Relaxed structures from a DFT study of an O vacancy holding one H in amorphous In-Sb oxide (In:Sb = 5:1)

They can include metastable forms and reference structures, such as a clean host or a free molecule. Learned potentials proposed many of the starting structures, and made any amorphous part.

A periodic cell (HIn50O99Sb10, net moment 1 μB), relaxed in r2SCAN:
160
Lattice="12.7472 0 0 0 12.7472 0 0 0 12.7472" pbc="T T T"
O 10.245 1.252 0.039
In 12.194 2.245 0.016
O 1.165 10.214 0.079
Sb 0.152 5.358 0.188
O 9.521 7.16 0.3
O 3.539 7.639 0.288
In 3.033 2.683 0.415
O 1.053 3.535 0.508
O 5.677 11.558 0.525
O 2.912 0.279 0.694
O 5.431 1.927 0.977
In 7.611 7.536 1.036
O 8.795 4.064 1.161
O 1.374 6.493 1.229
In 1.953 8.726 1.32
In 1.044 12.053 1.379
O 7.744 0.242 1.567
In 9.069 2.015 1.598
O 11.615 5.364 1.683
In 4.389 5.824 1.736
O 11.551 8.75 1.727
In 8.412 11.044 1.729
O 3.924 9.837 1.762
O 5.777 7.284 1.948
O 11.547 12.052 1.916
O 7.389 9.351 2.01
O 11.472 2.292 2.11
O 5.999 4.375 2.107
In 4.362 11.958 2.094
O 3.521 3.135 2.373
In 10.622 7.069 2.565
O 0.974 10.405 2.734
Sb 5.357 2.617 2.936
O 8.546 6.706 2.919
O 0.815 0.629 3.078
In 7.967 4.677 3.088
In 5.614 9.07 3.089
In 11.514 10.247 3.204
O 7.335 2.559 3.319
O 0.941 4.228 3.3
H 2.893 11.883 3.294
Sb 11.607 0.753 3.411
O 4.652 0.862 3.441
O 9.637 1.054 3.444
In 1.118 6.272 3.357
O 2.104 8.13 3.369
O 9.535 11.005 3.388
In 11.708 3.944 3.466
O 3.4 5.783 3.515
O 5.628 11.072 3.603
O 9.797 4.315 4.135
O 11.973 6.56 4.126
In 2.719 3.866 4.271
O 10.164 8.576 4.279
In 2.46 0.521 4.454
Sb 1.886 9.819 4.463
O 4.776 3.329 4.715
O 11.516 12.031 4.744
O 11.807 2.101 4.838
O 5.179 8.167 4.89
In 8.312 1.509 4.966
In 8.446 7.449 4.992
O 0.006 9.576 5.031
O 7.448 5.483 5.174
In 3.568 6.963 5.284
O 7.633 9.364 5.269
In 5.502 12.12 5.296
O 2.054 2.277 5.386
In 9.257 10.64 5.379
O 1.879 5.642 5.52
O 1.732 11.538 5.636
O 6.471 1.102 5.678
In 11.523 7.938 5.745
O 2.493 8.663 5.955
O 3.865 0.37 6.172
In 9.953 4.534 6.209
O 12.107 4.49 6.277
O 8.696 12.406 6.414
In 0.286 2.452 6.548
O 9.137 2.602 6.538
O 9.956 6.678 6.483
In 12.534 11.399 6.46
In 4.915 2.241 6.603
In 6.08 8.966 6.608
O 4.794 5.921 6.775
O 10.609 9.817 6.806
Sb 6.759 5.496 7.007
O 7.413 7.354 7.091
O 5.86 11.008 7.052
Sb 0.828 5.503 7.173
O 0.123 7.314 7.183
O 6.352 3.642 7.262
O 0.822 0.584 7.517
In 10.033 0.959 7.537
O 1.599 3.794 7.641
In 2.648 12.406 7.735
O 8.497 4.959 7.915
O 2.47 6.672 7.933
In 1.681 8.698 7.902
O 11.275 12.097 8.038
O 4.726 8.377 8.116
O 11.509 2.305 8.181
In 7.284 12.159 8.238
O 0.11 10.159 8.251
O 2.8 10.423 8.282
O 6.066 1.229 8.403
O 3.701 2.532 8.413
In 9.283 6.957 8.582
Sb 4.275 6.502 8.67
In 7.666 3.029 8.821
Sb 10.934 10.201 8.787
O 12.707 5.279 8.944
O 6.14 5.868 8.944
O 8.522 1.03 8.958
O 10.898 8.268 9.07
In 4.575 10.308 9.249
O 9.144 10.741 9.21
O 3.91 12.704 9.384
In 12.619 0.696 9.477
In 2.024 3.588 9.715
O 6.477 10.811 9.668
Sb 4.794 1.738 9.79
In 11.292 3.841 9.761
O 3.528 5.071 9.787
In 12.333 7.003 10.016
O 8.222 8.101 9.975
O 1.32 8.235 9.985
O 10.317 5.81 10.134
O 1.374 12.137 10.193
O 9.268 3.3 10.331
O 0.256 2.589 10.414
O 6.05 3.144 10.375
O 10.89 0.205 10.488
O 4.54 7.381 10.469
In 6.636 7.066 10.693
In 1.12 10.148 10.722
In 8.018 10.139 10.908
O 11.63 10.162 10.863
In 9.139 1.258 10.975
O 3.163 2.209 11.059
O 3.606 10.405 11.176
O 1.28 5.367 11.311
O 5.212 0.614 11.369
In 3.077 12.517 11.391
In 3.139 6.211 11.584
O 7.901 12.287 11.578
O 11.451 4.209 12.036
In 9.474 5.162 12.108
O 7.275 5.649 12.118
O 12.147 7.069 12.089
O 6.667 8.761 12.077
In 11.092 11.997 12.334
O 7.618 2.097 12.368
O 0.184 0.317 12.522
In 6.291 3.788 12.505
In 10.901 8.72 12.501
In 4.761 9.416 12.623
Sb 6.594 0.445 12.725
O 4.198 4.639 12.72
O 9.566 10.421 12.685

A periodic cell (HIn50O99Sb10, net moment 1 μB), relaxed in HSE06:
160
Lattice="12.7472 0 0 0 12.7472 0 0 0 12.7472" pbc="T T T"
O 10.238 1.264 0.02
In 12.184 2.258 0.028
O 4.219 4.648 0.001
O 1.199 10.205 0.097
Sb 0.14 5.384 0.195
O 9.468 7.171 0.236
O 3.547 7.626 0.289
In 3.016 2.707 0.411
O 1.039 3.555 0.505
O 5.652 11.598 0.523
O 2.896 0.27 0.678
O 5.478 1.949 0.978
In 7.635 7.589 1.066
O 8.803 4.038 1.166
O 1.325 6.535 1.243
In 1.992 8.725 1.327
In 1.031 12.051 1.382
O 7.773 0.231 1.531
In 9.076 1.999 1.589
O 11.605 5.38 1.686
O 3.942 9.834 1.747
In 8.466 11.054 1.745
In 4.44 5.82 1.764
O 11.458 8.764 1.751
O 5.794 7.31 1.93
O 11.524 12.06 1.945
O 7.367 9.405 1.992
O 11.47 2.283 2.106
O 6.011 4.377 2.148
In 4.35 11.963 2.089
O 3.535 3.122 2.362
In 10.639 7.065 2.628
O 0.958 10.409 2.741
Sb 5.367 2.616 2.934
O 8.559 6.703 2.913
O 0.806 0.625 3.068
In 7.994 4.666 3.084
In 5.612 9.082 3.094
In 11.514 10.261 3.221
O 7.332 2.558 3.34
O 0.943 4.253 3.303
H 2.878 11.899 3.289
Sb 11.607 0.753 3.413
O 4.681 0.863 3.421
O 9.642 1.065 3.444
In 11.721 3.926 3.442
In 1.133 6.285 3.362
O 2.099 8.145 3.368
O 9.534 10.98 3.433
O 3.404 5.788 3.515
O 5.576 11.067 3.61
O 9.835 4.368 4.129
O 12.013 6.596 4.146
In 2.718 3.86 4.256
O 10.153 8.542 4.318
In 2.427 0.519 4.458
Sb 1.866 9.82 4.466
O 4.758 3.3 4.71
O 11.832 2.116 4.812
O 11.533 12.056 4.751
O 5.149 8.179 4.882
In 8.314 1.493 4.968
In 8.454 7.422 5.015
O 12.738 9.585 5.031
O 7.454 5.476 5.181
In 3.559 6.963 5.297
O 7.629 9.328 5.265
In 5.471 12.138 5.272
O 2.021 2.281 5.358
In 9.231 10.611 5.412
O 1.895 5.631 5.536
O 1.715 11.545 5.638
O 6.484 1.078 5.697
In 11.524 7.938 5.768
O 2.465 8.657 5.951
O 3.852 0.39 6.162
In 9.967 4.524 6.204
O 12.113 4.492 6.308
O 8.7 12.39 6.428
O 9.188 2.58 6.497
O 9.962 6.662 6.504
In 12.525 11.404 6.462
In 4.935 2.239 6.607
In 0.281 2.452 6.553
In 6.069 8.957 6.592
O 4.805 5.929 6.781
O 10.597 9.807 6.819
Sb 6.763 5.493 7.009
O 5.862 11.002 6.992
O 7.399 7.342 7.08
Sb 0.835 5.504 7.178
O 0.141 7.306 7.176
O 6.369 3.639 7.26
O 0.842 0.592 7.546
In 10.027 0.949 7.564
O 1.589 3.797 7.642
In 2.659 12.398 7.719
O 8.492 4.951 7.906
O 2.485 6.682 7.943
In 1.682 8.706 7.905
O 11.275 12.086 8.038
O 4.744 8.367 8.125
O 11.512 2.292 8.18
O 0.102 10.155 8.229
In 7.234 12.191 8.179
O 2.824 10.426 8.265
O 6.027 1.222 8.402
O 3.718 2.557 8.416
In 9.296 6.94 8.591
Sb 4.283 6.498 8.671
In 7.659 3.047 8.843
Sb 10.944 10.185 8.786
O 8.486 1.037 8.94
O 6.135 5.858 8.935
O 12.722 5.293 8.951
O 10.907 8.257 9.068
O 9.18 10.725 9.235
In 4.576 10.27 9.253
O 3.864 12.739 9.398
In 12.637 0.694 9.486
O 6.479 10.813 9.596
In 2.046 3.575 9.691
Sb 4.777 1.741 9.793
In 11.309 3.837 9.759
O 3.512 5.084 9.786
O 8.2 8.085 9.943
In 12.337 7.003 10.026
O 1.294 8.265 9.976
O 10.317 5.787 10.129
O 9.289 3.273 10.301
O 1.36 12.117 10.256
O 0.276 2.599 10.394
O 6.042 3.134 10.361
O 10.898 0.227 10.481
O 4.561 7.351 10.469
In 6.653 7.038 10.699
In 1.073 10.142 10.758
In 7.991 10.138 10.86
O 11.619 10.153 10.862
In 9.131 1.245 10.953
O 3.182 2.252 11.067
O 3.664 10.392 11.176
O 1.282 5.414 11.35
O 5.21 0.632 11.366
In 3.104 12.477 11.4
In 3.166 6.19 11.597
O 7.882 12.274 11.558
O 11.454 4.221 12.046
In 9.473 5.164 12.108
O 7.284 5.581 12.065
O 12.108 7.073 12.087
O 6.675 8.762 12.057
O 7.615 2.078 12.332
In 11.074 12.014 12.32
In 6.287 3.758 12.479
In 10.871 8.718 12.519
O 0.143 0.322 12.556
In 4.778 9.392 12.629
Sb 6.598 0.441 12.713
O 9.588 10.449 12.7

A periodic cell (HIn50O99Sb10, charge -1), relaxed in r2SCAN:
160
Lattice="12.7472 0 0 0 12.7472 0 0 0 12.7472" pbc="T T T"
O 10.273 1.316 0.015
In 12.216 2.3 0.026
O 1.227 10.228 0.009
Sb 0.082 5.412 0.228
O 9.465 7.162 0.314
O 3.47 7.551 0.268
In 3.017 2.659 0.388
O 1.066 3.605 0.513
O 5.776 11.569 0.59
O 2.934 0.25 0.669
O 5.462 1.975 0.913
In 7.575 7.55 1.031
O 8.752 4.089 1.176
O 1.27 6.566 1.286
In 1.898 8.73 1.302
In 1.05 12.031 1.343
O 7.806 0.284 1.556
In 9.102 2.052 1.595
O 11.556 5.358 1.724
In 4.343 5.811 1.684
O 11.477 8.742 1.698
O 3.894 9.83 1.667
In 8.31 11.03 1.667
O 5.729 7.261 1.878
O 11.509 12.057 1.852
O 7.31 9.338 2.041
O 11.453 2.31 2.146
O 5.962 4.371 2.111
In 4.367 11.943 2.084
O 3.497 2.93 2.395
In 10.592 7.07 2.57
O 0.943 10.34 2.626
Sb 5.396 2.587 2.907
O 8.519 6.731 2.945
O 0.744 0.587 3.062
In 7.958 4.696 3.116
In 5.512 8.992 3.055
In 11.522 10.249 3.128
H 2.898 12.199 3.247
O 0.936 4.252 3.271
O 9.49 10.953 3.28
Sb 11.565 0.736 3.416
O 5.089 0.752 3.363
O 7.369 2.61 3.355
In 1.133 6.306 3.405
O 2.216 8.138 3.359
O 9.617 1.05 3.451
In 11.724 3.94 3.541
O 3.409 5.725 3.488
O 5.33 10.908 3.709
O 11.97 6.605 4.117
In 2.714 3.826 4.223
O 9.806 4.327 4.163
O 10.157 8.619 4.317
Sb 2.022 9.805 4.436
In 2.271 0.495 4.566
O 4.773 3.257 4.688
O 11.436 11.931 4.654
O 11.803 2.017 4.909
O 5.274 8.021 4.869
In 8.313 1.521 4.983
In 8.424 7.463 5.023
O 0.096 9.553 5.001
O 7.454 5.487 5.189
In 3.603 6.898 5.287
O 7.642 9.379 5.328
In 9.277 10.63 5.29
In 5.445 12.135 5.266
O 1.996 2.321 5.385
O 1.853 5.677 5.471
In 11.531 7.944 5.734
O 6.545 1.004 5.81
O 2.544 8.57 5.951
O 3.842 0.399 6.149
O 1.349 12.173 6.091
In 9.964 4.537 6.241
O 12.118 4.502 6.205
In 12.383 11.172 6.386
O 8.803 12.382 6.388
O 9.962 6.7 6.497
In 4.96 2.218 6.579
In 0.306 2.47 6.635
O 9.138 2.598 6.566
In 6.039 8.945 6.598
O 4.783 5.849 6.792
O 10.655 9.857 6.825
Sb 6.765 5.487 7.024
O 5.836 10.994 7.027
Sb 0.811 5.56 7.139
O 7.392 7.348 7.111
O 6.413 3.615 7.213
O 0.143 7.374 7.16
In 10.123 0.943 7.513
O 1.663 3.914 7.548
In 2.545 12.52 7.806
O 8.514 4.971 7.921
O 2.455 6.657 7.934
In 1.764 8.704 7.885
O 4.716 8.326 8.143
In 7.333 12.16 8.133
O 11.47 12.165 8.053
O 1.288 1.367 8.245
O 11.492 2.365 8.185
O 2.828 10.477 8.175
O 0.145 10.114 8.321
O 6.152 1.22 8.433
O 3.862 2.571 8.396
In 9.321 6.961 8.607
Sb 4.239 6.422 8.684
In 7.726 2.974 8.758
O 12.575 5.315 8.842
O 8.6 0.978 8.919
Sb 10.994 10.205 8.863
O 6.123 5.812 8.951
O 10.93 8.263 9.121
In 4.609 10.395 9.137
O 9.197 10.742 9.192
O 3.969 12.698 9.361
In 2.054 3.24 9.477
O 6.529 10.83 9.589
In 12.629 0.715 9.659
Sb 4.87 1.709 9.799
In 11.282 3.872 9.793
O 3.417 4.982 9.757
O 8.217 8.108 9.966
O 1.385 8.207 9.977
In 12.405 6.974 10.062
O 10.279 5.812 10.184
O 1.414 12.092 10.202
O 9.269 3.272 10.291
O 6.086 3.133 10.38
O 10.862 0.11 10.508
O 0.189 2.652 10.54
O 4.52 7.269 10.491
In 6.63 7.056 10.662
In 1.124 10.115 10.683
In 8.009 10.159 10.872
O 11.638 10.165 10.892
In 9.149 1.247 10.952
O 3.181 2.129 11.026
O 3.681 10.38 11.097
O 1.12 5.505 11.319
O 5.251 0.572 11.372
In 3.129 12.465 11.375
In 3.065 6.109 11.539
O 7.916 12.295 11.576
O 11.397 4.248 12.094
In 9.439 5.183 12.127
O 7.242 5.647 12.108
O 12.06 7.116 12.115
O 6.644 8.75 12.052
O 7.659 2.106 12.351
In 11.067 12.027 12.403
O 0.192 0.355 12.51
In 6.298 3.775 12.49
In 10.818 8.729 12.474
In 4.698 9.297 12.552
O 9.501 10.41 12.65
Sb 6.627 0.468 12.737
O 4.141 4.58 12.714

A periodic cell (HIn50O99Sb10, charge -1), relaxed in HSE06:
160
Lattice="12.7472 0 0 0 12.7472 0 0 0 12.7472" pbc="T T T"
In 12.221 2.316 0.002
O 1.256 10.217 0.015
Sb 0.071 5.441 0.237
O 9.421 7.195 0.271
O 3.474 7.524 0.282
In 3.011 2.692 0.383
O 1.059 3.629 0.501
O 5.767 11.62 0.598
O 2.931 0.234 0.666
O 5.533 2.01 0.919
In 7.595 7.615 1.069
O 8.758 4.07 1.18
O 1.211 6.614 1.306
In 1.927 8.734 1.313
In 1.051 12.029 1.341
O 7.862 0.28 1.51
In 9.13 2.046 1.57
O 3.912 9.827 1.65
O 11.538 5.38 1.721
In 4.395 5.811 1.717
O 11.393 8.76 1.731
In 8.382 11.045 1.689
O 5.742 7.299 1.862
O 11.48 12.069 1.865
O 7.294 9.404 2.036
O 11.456 2.303 2.122
In 4.365 11.951 2.079
O 5.97 4.382 2.172
O 3.519 2.913 2.379
In 10.603 7.075 2.632
O 0.932 10.342 2.615
Sb 5.414 2.589 2.907
O 8.526 6.729 2.942
O 0.736 0.579 3.051
In 7.979 4.688 3.117
In 5.512 9.014 3.062
In 11.535 10.272 3.144
O 5.155 0.747 3.327
O 0.931 4.274 3.273
O 9.505 10.934 3.333
H 2.917 12.24 3.278
Sb 11.567 0.743 3.403
O 9.627 1.072 3.442
O 7.368 2.618 3.386
In 1.14 6.314 3.415
O 2.205 8.147 3.366
In 11.726 3.921 3.503
O 3.404 5.722 3.489
O 5.249 10.905 3.725
O 11.999 6.637 4.137
In 2.709 3.81 4.197
O 9.839 4.383 4.157
O 10.133 8.581 4.361
Sb 2.001 9.803 4.441
In 2.217 0.488 4.589
O 11.472 11.965 4.649
O 4.747 3.214 4.683
O 11.825 2.047 4.862
O 5.228 8.037 4.861
In 8.308 1.494 4.975
In 8.424 7.434 5.048
O 0.072 9.563 4.994
O 7.452 5.48 5.197
In 5.404 12.154 5.244
In 3.585 6.897 5.3
O 7.625 9.343 5.317
In 9.252 10.583 5.323
O 1.953 2.328 5.362
O 1.857 5.667 5.491
O 6.551 0.973 5.83
In 11.528 7.941 5.758
O 2.523 8.575 5.955
O 3.83 0.427 6.149
O 1.377 12.104 6.098
In 9.965 4.53 6.233
O 12.114 4.515 6.251
In 12.368 11.181 6.388
O 8.803 12.36 6.377
O 9.167 2.576 6.524
O 9.961 6.686 6.523
In 4.972 2.215 6.588
In 0.29 2.492 6.633
In 6.02 8.935 6.585
O 4.787 5.863 6.799
O 10.655 9.851 6.832
Sb 6.761 5.486 7.027
O 5.819 10.987 6.972
O 7.369 7.337 7.096
O 6.411 3.617 7.213
Sb 0.813 5.564 7.156
O 0.158 7.37 7.155
In 10.107 0.927 7.524
O 1.64 3.914 7.567
In 2.563 12.511 7.803
O 8.502 4.96 7.904
O 2.462 6.665 7.948
In 1.763 8.713 7.891
O 11.455 12.152 8.049
In 7.273 12.188 8.061
O 1.285 1.341 8.224
O 11.495 2.342 8.169
O 4.722 8.322 8.154
O 2.836 10.478 8.207
O 0.135 10.115 8.307
O 6.122 1.229 8.435
O 3.859 2.566 8.403
In 9.328 6.935 8.623
Sb 4.244 6.425 8.689
In 7.715 2.969 8.757
O 8.562 0.951 8.886
O 12.582 5.333 8.864
O 6.116 5.814 8.943
Sb 11.005 10.175 8.866
O 10.941 8.238 9.11
In 4.613 10.365 9.153
O 9.234 10.711 9.216
O 3.955 12.712 9.383
In 2.062 3.224 9.468
O 6.54 10.823 9.515
In 12.636 0.707 9.639
Sb 4.855 1.711 9.807
In 11.28 3.868 9.781
O 3.41 4.992 9.754
O 8.197 8.092 9.941
O 1.364 8.242 9.969
In 12.419 6.986 10.077
O 9.293 3.207 10.215
O 10.25 5.776 10.189
O 1.412 12.094 10.253
O 6.075 3.128 10.361
O 10.883 0.109 10.507
O 0.188 2.651 10.518
O 4.54 7.246 10.498
In 6.647 7.028 10.674
In 1.091 10.124 10.702
In 7.99 10.16 10.831
In 9.148 1.212 10.914
O 11.638 10.137 10.883
O 3.189 2.161 11.037
O 3.743 10.375 11.112
O 5.25 0.605 11.384
O 1.134 5.564 11.362
In 3.158 12.435 11.389
In 3.099 6.08 11.555
O 7.897 12.278 11.551
O 6.652 8.746 12.041
O 11.405 4.267 12.098
O 7.26 5.588 12.069
O 12.009 7.11 12.11
In 9.454 5.216 12.155
O 7.67 2.085 12.299
In 11.061 12.058 12.411
O 0.172 0.362 12.545
In 6.314 3.746 12.451
In 10.809 8.742 12.498
In 4.704 9.249 12.557
Sb 6.645 0.469 12.727
O 10.279 1.339 12.724
O 4.168 4.586 12.743
O 9.531 10.445 12.663

A periodic cell (HIn50O99Sb10, charge +1), relaxed in r2SCAN:
160
Lattice="12.7472 0 0 0 12.7472 0 0 0 12.7472" pbc="T T T"
In 3.21 3.446 0.085
Sb 0.042 5.401 0.127
O 3.786 5.435 0.093
O 2.992 8.364 0.148
O 1.066 3.705 0.416
O 9.553 7.418 0.447
O 6.005 11.373 0.587
O 3.123 12.316 0.821
O 8.688 3.943 1.099
O 1.144 6.624 1.146
In 7.55 7.549 1.089
O 8.123 0.179 1.221
In 1.214 8.838 1.184
O 5.626 1.279 1.429
In 9.348 1.954 1.427
O 11.371 5.392 1.528
In 8.546 10.977 1.591
In 1.22 12.389 1.56
O 11.772 8.758 1.751
In 4.518 5.881 1.915
O 11.735 12.273 1.874
O 11.588 2.367 2.027
O 5.97 4.238 1.976
O 3.554 3.101 2.147
O 5.77 7.413 2.126
O 4.366 9.847 2.061
O 7.643 9.305 2.178
In 4.716 12.071 2.181
H 3.627 9.249 2.277
In 10.568 7.164 2.512
O 1.093 10.554 2.523
O 8.496 6.564 2.89
Sb 5.243 2.481 2.95
O 0.939 4.359 3.113
In 7.929 4.551 3.124
O 2.112 8.257 3.113
In 11.739 10.404 3.134
O 9.761 11.002 3.201
O 0.969 0.789 3.28
In 1.197 6.404 3.337
Sb 11.67 0.901 3.42
O 9.693 1.173 3.366
O 7.178 2.518 3.418
In 11.702 4.102 3.389
In 6.008 9.176 3.43
O 3.4 5.807 3.59
O 4.271 0.789 3.663
O 5.92 11.289 3.776
O 11.971 6.513 4.011
In 2.627 3.843 4.124
O 9.769 4.253 4.102
O 10.087 8.501 4.201
Sb 2.118 9.868 4.378
O 4.669 3.324 4.64
O 11.669 12.143 4.678
In 2.434 0.534 4.805
O 11.855 2.253 4.798
O 0.111 9.6 4.846
In 8.203 1.422 4.877
In 8.437 7.295 4.964
O 5.134 8.234 5.046
In 9.23 10.514 5.112
O 7.31 5.439 5.176
O 7.578 9.234 5.175
In 3.602 6.898 5.409
O 2.163 2.421 5.538
O 1.848 5.577 5.49
In 11.51 7.92 5.639
In 5.554 12.184 5.574
O 2.415 8.562 5.849
O 1.81 11.506 5.771
O 8.832 12.406 5.864
O 6.416 1.226 5.966
In 9.969 4.465 6.161
O 12.101 4.46 6.229
O 9.931 6.595 6.356
In 12.569 11.291 6.374
O 3.867 0.381 6.469
O 9.078 2.537 6.484
In 0.28 2.458 6.574
O 10.616 9.804 6.587
In 4.683 2.386 6.652
In 6.148 8.979 6.737
O 4.75 5.751 6.84
Sb 6.72 5.42 7.048
Sb 0.788 5.478 7.131
O 0.118 7.288 7.057
In 10.054 0.728 7.197
O 7.389 7.29 7.163
O 6.046 11.012 7.223
O 6.313 3.573 7.288
O 0.847 0.591 7.47
O 1.55 3.799 7.737
O 8.486 4.89 7.841
In 1.665 8.626 7.791
O 2.437 6.603 7.882
O 11.268 11.965 7.939
O 11.415 2.169 8.045
O 4.623 8.226 7.991
In 2.596 12.32 7.999
O 0.076 10.017 8.138
In 7.896 2.703 8.374
O 2.772 10.296 8.419
O 3.882 2.844 8.625
In 9.156 6.863 8.554
Sb 10.823 10.062 8.606
O 8.624 0.657 8.691
Sb 4.213 6.411 8.709
O 10.814 8.091 8.67
In 7.022 12.087 8.847
O 12.533 5.293 8.853
O 6.075 5.814 9.043
O 8.995 10.506 9.051
O 6.316 1.459 9.227
In 12.506 0.687 9.323
O 3.835 0.219 9.537
In 4.402 9.765 9.519
In 11.151 3.827 9.694
In 1.87 3.748 9.804
In 12.185 7.039 9.912
O 6.271 10.445 9.891
O 9.255 2.99 9.987
O 3.372 5.258 9.991
O 1.325 8.138 9.999
O 1.298 12.132 10.026
Sb 4.675 1.932 10.143
O 10.171 5.758 10.134
O 8.2 7.948 10.097
O 0.09 2.59 10.353
O 4.46 7.598 10.425
O 11.495 9.826 10.468
In 0.947 10.141 10.475
O 10.991 12.62 10.477
In 9.246 1.036 10.777
In 6.522 7.036 10.802
In 8.069 9.944 10.905
O 2.841 2.223 11.136
O 1.119 5.479 11.221
O 3.426 10.506 11.242
O 7.773 12.223 11.197
O 5.152 3.351 11.499
In 2.856 12.591 11.469
O 5.042 0.617 11.634
In 2.741 6.795 11.552
O 11.377 4.226 11.969
O 11.924 7.047 11.985
O 7.635 1.973 12.143
In 9.656 5.508 12.235
O 7.412 5.779 12.246
O 6.56 8.7 12.199
In 11.469 12.006 12.391
O 0.598 0.45 12.496
In 11.045 8.892 12.469
O 0.216 10.235 12.527
Sb 6.675 0.34 12.631
O 10.468 1.292 12.552
In 12.361 2.311 12.575
O 9.654 10.49 12.553
In 6.792 3.807 12.707
In 4.697 9.643 12.694

A periodic cell (HIn50O99Sb10, charge +1), relaxed in HSE06:
160
Lattice="12.7472 0 0 0 12.7472 0 0 0 12.7472" pbc="T T T"
In 3.171 3.449 0.112
Sb 12.744 5.419 0.122
O 2.997 8.362 0.135
O 3.746 5.421 0.158
O 0.999 3.727 0.405
O 9.551 7.484 0.436
O 5.935 11.385 0.566
O 3.08 12.36 0.8
O 1.076 6.668 1.118
In 7.572 7.547 1.101
O 8.099 0.13 1.223
In 1.231 8.857 1.181
O 8.58 3.791 1.253
O 5.648 1.267 1.458
In 9.32 1.886 1.482
In 1.175 12.404 1.527
O 11.396 5.401 1.563
In 8.605 10.958 1.604
O 11.765 8.757 1.759
O 11.685 12.276 1.902
O 5.949 4.213 2.016
In 4.551 5.848 1.952
O 11.558 2.348 2.052
O 5.755 7.427 2.057
O 7.586 9.338 2.128
O 4.342 9.848 2.055
O 3.542 3.079 2.155
In 4.68 12.077 2.156
H 3.605 9.257 2.278
In 10.583 7.153 2.519
O 1.086 10.567 2.485
O 8.499 6.543 2.872
Sb 5.224 2.467 2.965
O 0.936 4.371 3.126
O 2.096 8.262 3.109
In 11.759 10.411 3.128
In 7.935 4.512 3.162
O 9.768 10.937 3.233
O 0.945 0.761 3.265
In 1.193 6.407 3.299
Sb 11.664 0.891 3.442
O 9.686 1.144 3.413
In 11.7 4.08 3.369
In 5.99 9.185 3.413
O 7.114 2.504 3.534
O 3.394 5.809 3.594
O 4.246 0.773 3.653
O 5.849 11.277 3.772
O 12.001 6.531 4.019
In 2.607 3.845 4.145
O 9.792 4.285 4.132
O 10.092 8.458 4.211
Sb 2.113 9.864 4.378
O 4.617 3.273 4.659
O 11.683 12.136 4.682
In 2.409 0.538 4.792
O 11.859 2.251 4.803
O 0.122 9.605 4.836
In 8.202 1.395 4.93
In 8.449 7.288 4.938
O 5.125 8.235 5.023
In 9.237 10.497 5.143
O 7.294 5.477 5.168
O 7.585 9.219 5.158
In 3.597 6.897 5.409
O 2.073 2.404 5.493
O 1.863 5.566 5.504
In 5.503 12.187 5.546
In 11.536 7.899 5.634
O 2.412 8.557 5.847
O 1.798 11.54 5.799
O 8.882 12.393 5.886
O 6.436 1.163 6.043
In 9.982 4.46 6.175
O 12.1 4.454 6.314
O 9.934 6.602 6.349
In 12.57 11.279 6.367
O 3.854 0.407 6.456
O 9.099 2.521 6.508
In 0.273 2.446 6.601
O 10.64 9.788 6.581
In 4.733 2.37 6.678
In 6.137 8.981 6.705
O 4.771 5.776 6.842
Sb 6.729 5.437 7.038
Sb 0.828 5.46 7.142
O 0.128 7.256 7.078
O 6.354 3.587 7.238
O 7.38 7.305 7.167
O 6.031 11.011 7.17
In 10.054 0.709 7.26
O 0.878 0.625 7.567
O 1.589 3.781 7.738
O 8.485 4.911 7.806
In 1.683 8.635 7.787
O 2.462 6.612 7.88
O 11.292 11.948 7.941
O 4.648 8.215 7.999
In 2.616 12.325 7.994
O 11.426 2.15 8.068
O 0.093 10.014 8.123
In 7.89 2.704 8.362
O 2.804 10.306 8.425
In 9.175 6.907 8.466
O 3.97 2.898 8.61
Sb 10.846 10.063 8.59
O 8.585 0.636 8.698
Sb 4.227 6.407 8.71
O 10.841 8.107 8.682
In 6.95 12.124 8.799
O 12.667 5.253 8.91
O 6.078 5.807 9.032
O 9.025 10.465 9.023
O 6.308 1.481 9.243
In 12.549 0.697 9.385
O 3.83 0.29 9.531
In 4.425 9.724 9.518
In 11.155 3.795 9.658
In 1.813 3.816 9.822
O 6.305 10.424 9.791
O 9.254 2.976 9.945
O 10.226 5.74 9.938
In 12.235 7.033 9.855
O 3.354 5.284 9.991
O 1.312 8.17 9.976
O 8.273 7.887 10.131
O 1.337 12.118 10.109
Sb 4.677 2.004 10.158
O 0.066 2.618 10.387
O 4.5 7.566 10.427
O 11.485 9.886 10.451
In 0.89 10.149 10.458
O 10.978 12.69 10.476
In 9.199 1.042 10.777
In 6.56 7.001 10.789
In 8.067 9.937 10.839
O 2.853 2.332 11.112
O 7.751 12.184 11.211
O 1.117 5.539 11.266
O 3.574 10.479 11.255
In 2.991 12.51 11.445
O 5.199 3.38 11.521
O 5.039 0.665 11.637
In 2.783 6.774 11.585
O 11.791 7.016 11.914
O 11.308 4.303 11.956
In 9.709 5.771 11.964
O 7.611 1.925 12.116
O 7.506 5.739 12.205
O 6.597 8.676 12.163
In 11.402 12.053 12.396
O 0.465 0.479 12.526
In 11.09 8.932 12.477
O 0.219 10.185 12.511
Sb 6.662 0.314 12.631
O 10.406 1.312 12.565
In 12.279 2.345 12.595
O 9.714 10.531 12.574
In 6.849 3.775 12.739
In 4.748 9.57 12.724
